## Mn2CoGe (F-43m), at 16 GPa
hybrid DFT (HSE06) results
remark: doubtful: the run may have ended in a false, metastable or unconverged electronic or spin state
DOS within ~0.2 eV of E_F: 0.129 states/eV per atom
spin polarization near E_F: 99.99 %
max. atomic spin moment m_s: 3.921 Bohr magnetons

## Ti2PtS6 (C2/m), at p = 6 GPa
HSE06+D3(BJ) results
computed minimum direct energy gap: 0.383 eV
hole conductivity effective mass (directional harmonic mean): 0.579 mₑ

## W2Ru5Co (Amm2)
DFT-LDA results
DOS within ~0.2 eV of E_F: 0.916 states/eV per atom

## MgCdCoAs2O8 (P1), ε_biax = +0.8% in the (001) plane
DFT (r2SCAN) results
max. atomic spin moment m_s: 2.693 Bohr magnetons

## Sc3CoRh2Pt6 (C2/m), -2.4% biaxial strain in the (001) plane
DFT (PBEsol) results
DOS within ~0.4 eV of E_F: 0.829 states/eV per atom
spin polarization near E_F: -15.53 %
max. atomic spin moment m_s: 1.319 Bohr magnetons
strain energy: 26.65 meV/atom
half-trace of the in-plane stress tensor (compression negative): -12.63 GPa

## WFeIr2 (P4/mmm), with the lattice vectors of NbFeIr2
DFT (r2SCAN) results
remark: doubtful
shear modulus (VRH average): 148.2 GPa
polycrystalline Young's modulus (Hill): 374.3 GPa
elastic stiffness coefficient c11: 382.3 GPa
elastic stiffness coefficient c12: 182.1 GPa
elastic stiffness coefficient c13: 195.6 GPa
elastic stiffness coefficient c33: 471.1 GPa

## C16H8F2N2Se2 (P2_1/c)
rVV10 results
cell volume per atom: 11.5 Å³/atom

## ordered LiMg0.5Cd0.5F3 (P4/mmm)
r²SCAN+D3(BJ) results
CBM effective mass: 0.60 mₑ